Calculated properties

| Crystal | Symmetry | Theory | Remark | Formation energy [eV per atom] |
|---|---|---|---|---|
| Ga7P2AsSb4 | R3m | vdW-DF-C09 | doubtful: it includes the strain energy of another functional's geometry | -0.16 |
| HgCd3S2Se2 | R3m | AM05 | doubtful: it includes the strain energy of another functional's geometry | -0.33 |
| Zn3LiRbO4 | Cm | DFT-LDA | doubtful: it includes the strain energy of another functional's geometry | -1.77 |
| CaAs2 | C2/m | rSCAN | doubtful: it includes the strain energy of another functional's geometry | -0.74 |
| Hg3Mg3S4Se2 | P3m1 | r2SCAN+D3(BJ) | doubtful: it includes the strain energy of another functional's geometry | -0.96 |
| LaCaNS | R3m | DFT (PBEsol) | - | -1.76 |
| Sn5SSe2Te2 | R3m | hybrid DFT (HSE06) | - | -0.32 |
| InZnTlI2Br4 | C2 | DFT-LDA | - | -0.99 |
| CdAg4N2 | R-3m | DFT-LDA | - | 0.85 |
| Ag2SiTe3 | Imm2 | DFT-LDA | doubtful: it includes the strain energy of another functional's geometry | 0.03 |
| In2CuLiTe3Se | Cm | hybrid DFT (HSE06) | - | -0.64 |
| ZnBiAsSe | R3m | RPA@r2SCAN | - | -0.31 |
| InB4N5 | I-4m2 | SevenNet-l3i5 (machine-learned potential) | - | -0.63 |
| AlPdIrZr | F-43m | r2SCAN+D3(BJ)-ATM | - | -0.91 |
| ZnPdCuMg | F-43m | DFT (r2SCAN) | - | -0.36 |
| ZrSi2O6 | P-31m | DFT (r2SCAN) | - | -3.21 |
| Al5Mo | R-3c | MS1 | - | -0.24 |
| NaTiFeBiO6 | R3 | hybrid DFT (HSE06) | - | -1.82 |
| SrZn5 | P6/mmm | SOGGA11 | - | -0.19 |
| Al3Cu2PdZrSc2 | Amm2 | PET-OMat-S (machine-learned potential) | - | -0.58 |
| ScKTeSe | P1 | TM | - | -1.48 |
| Zr2PdZn3In2 | P-4m2 | hybrid DFT (HSE06) | doubtful: it includes the strain energy of another functional's geometry | -0.31 |
| Nb4MoN5 | P-6m2 | DFT-LDA | - | -1.41 |
| SnAg2MgS4 | P-42m | r2SCAN+D3(BJ) | - | -0.69 |